Simulation summary

* Al2SbAs (P-4m2), Re on Al's site, an ordered alloy: DD-RSH-CAM (remark: spin-orbit coupling matters here, and is left out; less sure for a partly filled d or f shell; a charge may not be stable) (2+/1+) thermodynamic transition level above the valence band edge 0.03 eV, (2+/1+) thermodynamic transition level below the conduction band edge 1.40 eV, (0/1-) thermodynamic transition level above the valence band edge 1.37 eV, (0/1-) thermodynamic transition level below the conduction band edge 0.06 eV
* intralayer W interstitial in free-standing monolayer WSi2N4: dielectric-dependent range-separated hybrid r2SCAN (remark: the same atoms are lower as another defect; such values missed their lab check) (1+/0) thermodynamic transition level above the valence band edge 0.86 eV, (1+/0) thermodynamic transition level below the conduction band edge 2.40 eV, ε(+1/0) vs. vacuum -4.93 eV, (0/1-) thermodynamic transition level above the valence band edge 2.56 eV, (0/1-) thermodynamic transition level below the conduction band edge 0.70 eV, ε(0/-1) vs. vacuum -3.23 eV
* gallium monophosphide, cadmium-magnesium pair (Cd_Ga–Mg_Ga), ground-state structure at each charge state q: r²SCAN (remark: not checked against measurements) (0/1-) thermodynamic transition level above the valence band edge 0.02 eV, d(ET − EV)/dp, 0/-1 level 0 meV/GPa, linear pressure coefficient of E_CBM − ε(0/-1) -19 meV/GPa
* HfZrO4 (Pc), C on O's site next to interstitial H, on the O site with 2 Hf + 2 Zr neighbours at a mean 2.19 Å, net spin 1 μB at charge -2 and 0 μB at charge -3, in a metastable form at charge -2: HISS (remark: one charge is never the lowest (negative U); this method missed its lab check) (2-/3-) thermodynamic transition level above the valence band edge 3.65 eV, (2-/3-) thermodynamic transition level below the conduction band edge 2.84 eV
* β-trisilicon tetranitride (P6_3/m), magnesium-hydrogen pair (Mg_Si–H_i), total magnetization (μB): 1 for q = -2, 0 for q = -3: DD-r2SCAN (remark: one charge is never the lowest (negative U); it has rearranged away from the named sites; the pair isn't bound at some charges) (2-/3-) thermodynamic transition level above the valence band edge 4.28 eV, (2-/3-) thermodynamic transition level below the conduction band edge 2.68 eV
* zinc monoxide, aluminum-nitrogen pair (Al_Zn–N_O), ground-state structure at each charge state q: HSEsol (remark: the pair may not be bound; not checked against measurements) (1+/0) thermodynamic transition level above the valence band edge 0.55 eV, d(ET − EV)/dp, +1/0 level -15 meV/GPa, linear pressure coefficient of E_CBM − ε(+1/0) 30 meV/GPa
* rhombohedral yttrium oxide fluoride, bromine incorporated on the oxygen sublattice (Br_O): HSE (remark: the carriers may be the host's own; the host's gap may be too narrow; this method missed its lab check) (1+/0) thermodynamic transition level above the valence band edge 5.57 eV, (1+/0) thermodynamic transition level below the conduction band edge 1.07 eV
* wurtzite AlN (P63mc), Ca on Al's site next to interstitial H, in its lowest form at each charge: HSE (remark: the pair may not be bound; not checked against measurements) (0/2-) thermodynamic transition level above the valence band edge 4.16 eV, d(ET − EV)/dp, 0/-2 level 9 meV/GPa, linear pressure coefficient of E_CBM − ε(0/-2) 35 meV/GPa
* rutile germanium(IV) oxide, gold incorporated on the germanium sublattice (Au_Ge), spin-polarized, total moment 0 μB at charge state +1 and 1 μB at charge state 0, not the lowest-energy structure but a metastable one at charge state 0: r²SCAN (remark: this method missed its lab check) (1+/0) thermodynamic transition level above the valence band edge 1.26 eV, (1+/0) thermodynamic transition level below the conduction band edge 1.25 eV
* cubic scandium sesquioxide, iron incorporated on the scandium sublattice (Fe_Sc), lattice site of multiplicity 8 and Wyckoff letter a, bonded to 6 O, bond lengths averaging 2.12 Å: r2SCAN with HSE06 band edges (remark: less sure for a partly filled d or f shell; a charge may not be stable; the host's gap may be too narrow; this method missed its lab check) (2+/1+) thermodynamic transition level above the valence band edge 1.23 eV, (2+/1+) thermodynamic transition level below the conduction band edge 4.46 eV, (1+/0) thermodynamic transition level above the valence band edge 1.42 eV, (1+/0) thermodynamic transition level below the conduction band edge 4.27 eV
* 4H-carborundum, beryllium-chlorine pair (Be_Si–Cl_C), ground-state structure at each charge state q: r²SCAN (remark: not checked against measurements) (0/1-) thermodynamic transition level above the valence band edge 2.39 eV, d(ET − EV)/dp, 0/-1 level 7 meV/GPa, linear pressure coefficient of E_CBM − ε(0/-1) -4 meV/GPa
* ordered In0.25Al0.75P (P-43m), ruthenium incorporated on the indium sublattice (Ru_In), atomically ordered alloy: G₀W₀@r2SCAN + r2SCAN relaxation energies (remark: less sure for a partly filled d or f shell; the host's gap may be too narrow; not converged with the cell's size; not checked against measurements) (1+/0) thermodynamic transition level above the valence band edge 1.30 eV